Simulation summary

monoclinic HfO2, Hf-site Ir (IrHf), charge 0, spin 1/2, about C1 symmetry, nucleus: Hf with 7 O at 2.05 to 2.29 Å, 3.35 Å from the atom with the most spin
functional: r²SCAN on HSE06 geometries
remark: hardly checked against measurements for such a metal; the isotropic part lacks core polarization
¹⁷⁷Hf isotropic hyperfine parameter a_iso: 12.3 MHz
axial part (A∥ − A_iso)/2 of the ¹⁷⁷Hf hyperfine tensor: 0.80 MHz